Calculated properties

With r2SCAN + spin-orbit coupling, we obtain for BaSeO4 (P21/c) a spin-splitting energy ΔE (VB) of 0.00 meV, a k-linear spin-splitting coefficient of the valence band of 0.00 eV Å, a spin splitting of the conduction band of 0.00 meV and a spin-splitting coefficient αCB of 0.00 eV Å. Calculations on YRh₄ZnGa₂ (P4/mmm) with r²SCAN yield a CIELAB lightness L* of 77, a CIE a* of -4, a CIE 1976 b* coordinate of 6 and a chroma (C*ab) of 7.